Computed values

Q: What does DFT-PBEsol give for pyrite-type PdS2 in Pa-3?
A: The density of states N(E) averaged over approximately EF ± 0.4 eV is 0.552 states/eV per atom.

Task: estimate the r2SCAN+D3(BJ)-ATM result for the 2H delafossite copper gallium oxide(10-10) surface (film 12.7 angstroms in thickness).
Answer: ionization potential 5.02 eV